{"formula": "ZrF4 (amorphous)", "case": "top Zr atom (originally bonded to 6 F) carrying 1 py (py = pyridine), 1.39 nm^2 surface supercell", "xc": "r2SCAN+rVV10", "remark": "one site of one small amorphous model", "Bader charge of the Zr atom [e]": 2.85, "total Bader charge of the ligands [e]": 0.18, "outward displacement of the Zr atom [Å]": 0.05, "length of the Zr atom's shortest bond to the surface [Å]": 2.04, "number of the Zr atom's remaining bonds to the surface": 5}